formula & space group & system & method & remark & result \\
\hline
wurtzite InN & No. 186 & interstitial Pd atom & r2SCAN & this charge state isn't settled & Bader charge of the Pd atom (defect charge +2) 0.38 e \\
α-PdCl$_{2}$(110) surface & - & top Pd atom (originally bonded to 4 Cl) carrying 1 CH3CN, cell area 1.55 nm² & r2SCAN+rVV10 & a state may be metastable & Bader charge of the Pd atom 0.80 e; total Bader charge of the ligands 0.12 e; outward displacement of the Pd atom 1.10 Å; length of the Pd atom's shortest bond to the surface 2.30 Å; number of the Pd atom's remaining bonds to the surface 3 \\